TeO3 [R-3c], -2% biaxial strain in the (0001) plane; HSE06; theoretical direct band gap: 3.117 eV; strain-induced change in total energy: 5.204 meV/atom; mean in-plane stress σ∥ (positive = tensile): -3.264 GPa